## Sr$_{3}$PbBr$_{8}$ (C222, #21)
r²SCAN+rVV10 results
energy above hull: 78 meV/atom
cohesive energy: 3.74 eV/atom
density: 3.89 g/cm³
formation energy with spin-orbit coupling: -1.977 eV/atom

## C10H6ClNO2 (P21/c)
r²SCAN+rVV10 results
mean Bader basin volume (C): 9.8 Å³
mean Bader basin volume (H): 6.0 Å³
mean Bader basin volume (O): 16.0 Å³
mean Bader basin volume (N): 14.2 Å³
mean Bader basin volume (Cl): 30.6 Å³

## TaMoPt$_{2}$ (I4/mmm, #139)
r2SCAN meta-GGA results
unscreened plasma energy of free electrons: 5.22 eV
lowest plasmon: 13.93 eV
sunlight absorbed by an opaque piece: 37 %
daylight through a 10 nm film: 13 %
width of hyperbolic range: 0.00 eV
mean interband ε2 from 800 to 2500 nm: 40

## Sr$_{2}$Au$_{6}$Ge$_{3}$ (P-62m, #189)
r2SCAN meta-GGA results
interband ε2 (3 eV): 10
interband ε2 (5 eV): 5.1

## AcPuPO2 (Cmcm)
r2SCAN meta-GGA results
mean electron effective mass: 0.54 m_e

## Er$_{3}$Os (Pnma, #62)
r2SCAN meta-GGA results
absorption of a small sphere in water (400 to 700 nm): 14 μm²/μm³
absorption of a small sphere in water (700 to 1350 nm): 5.9 μm²/μm³

## Rb$_{2}$LiCaCl$_{5}$ (Cmc2$_{1}$, #36)
HSE06 hybrid DFT results
theoretical least direct gap: 6.56 eV
theoretical band gap with spin-orbit coupling: 6.54 eV

## hexagonal Li$_{3}$P (P6$_{3}$/mmc, #194)
r2SCAN meta-GGA results
electrons per atom (filled shells, P 3p): 4.9
band centre from the valence band top (filled shells, P 3p): -1.62 eV

## PbCdO$_{3}$ (Pnma, #62)
r²SCAN + SOC results
r2SCAN gap with the coupling: 0.18 eV

## Mg2NiRh5B2 (P4/mbm)
r2SCAN meta-GGA results
mean Bader charge (Mg): 1.63 e
mean Bader charge (Ni): 0.12 e
mean Bader charge (Rh): -0.67 e
mean Bader charge (B): -0.02 e

## C16H12Cl3NO3 (P-1)
r²SCAN+rVV10 results
electrons per atom (filled shells, N 2p): 3.4
band centre from the valence band top (filled shells, N 2p): -6.18 eV
electrons per atom (filled shells, Cl 3p): 5.0
band centre from the valence band top (filled shells, Cl 3p): -3.14 eV

## Ti$_{4}$Ru$_{3}$Al (Pmmm, #47)
r2SCAN meta-GGA results
theoretical band gap: 0.00 eV